Computed values

1. Ga$_5$BP$_6$ [Cm]: DFT (r2SCAN) average electron effective mass 0.31 m₀
2. PbGe$_5$ [I$\bar{4}$m2]: DFT (PBE) density of states within about 0.2 eV of the Fermi energy 0.090 states/eV per atom
3. Ba2ZrTiO6 [P4/mmm], +3% uniaxial strain along [001], other dimensions held: PET-OMat-S (machine-learned potential) strain energy per atom 10.15 meV per atom, uniaxial tensile stress (negative in compression) 7.245 GPa
4. Ba$_2$SnTiO$_6$ [P4/mmm]: DFT (r2SCAN) (remark: doubtful) hole effective mass (harmonic mean over directions) 1.415 m₀
5. CuSn$_3$O$_4$ [Pmm2]: PBE+D3 atomic volume 17.7 A^3/atom
6. Si$_3$C [P$\bar{3}$m1]: PET-MAD-S 1.6 (machine-learned potential) formation energy 0.88 eV atom⁻¹
7. CdGeO$_2$ [P4mm]: r²SCAN+rVV10 average electron effective mass 0.45 m₀
8. Y4Se3 [R-3m]: DFT (PBEsol) density of states within about 0.2 eV of the Fermi energy 0.558 states/eV per atom, modulus of rigidity (Hill average) 36.44 GPa, E$_{VRH}$ 93.69 GPa, elastic stiffness constant C$_{11}$ 124.3 GPa, elastic stiffness constant C$_{12}$ 32.25 GPa, elastic stiffness constant C$_{13}$ 57.66 GPa
9. Zn2SnGeO6 [R3], at 16 GPa: DFT (PBE) unit-cell edge length a 5.108 Å, unit-cell parameter c 13.46 Å, ρ 6.848 g/cm^3, average nearest-neighbor distance 1.930 Å, shortest bond length from O to its first coordination sphere 1.872 Å, distance from O to its farthest first-shell neighbor 2.210 Å
10. Sn$_2$SSe [P4/mmm]: DFT (PBE) (remark: without LO-TO splitting) highest Γ-point phonon frequency 93 1/cm
11. HfV3N4 [P4/mmm]: DFT (PBEsol) ρ 8.501 g/cm^3, average nearest-neighbor distance 2.022 Å, unit-cell edge length a 2.996 Å, unit-cell parameter c 8.430 Å, average nearest-neighbor distance at the 6-coordinate V site 2.107 Å
12. CrPO5 [P4/n, No. 85], fixed MoPO5 cell: DFT (PBEsol) average nearest-neighbor distance 1.553 Å, mean first-shell distance ⟨R⟩ for the Cr site 1.561 Å